First-principles data

[r²SCAN] BaPtIrGe2 [I-4m2], neutral Ge vacancy, 25-atom cell: avg. 1NN radial relaxation around the defect (+ outward, − inward) = -0.127 Å, maximum change in position of a host atom = 0.217 Å